Computed values

Crystal & Symmetry & Theory & m*$_{DOS}$ (electrons) [m_0] & Effective density of states at the conduction band edge at 300 K [cm^-3] & Energy of the next conduction band above the lowest one [eV] & Energy separation between the two highest valence bands [eV] \\
\hline
potassium calcium cobalt hydride (KCaCoH$_{6}$) & F$\bar{4}$3m & r²SCAN & 1.8 & 5.8e+19 & 2.13 & 0.00 \\